KRbBrI (P4/mmm) by PET-OMAD-S (machine-learned potential) -> lowest optical phonon at the zone centre (negative if imaginary) 27.01 cm⁻¹
FeCuC$_{2}$O$_{6}$ (R-3) by r²SCAN+rVV10 -> volume 9.3 Å³ per atom
B20 MnSi by PBE -> net magnetic moment 0.48 μB per atom [observed: saturation moment per atom = 0.2 μB (B20, spontaneous moment per Mn; helimagnetic in zero field)]
AsBrMg2 (R3m) by PBE+D3(BJ) (remark: without LO-TO splitting) -> highest zone-center phonon frequency 340 cm⁻¹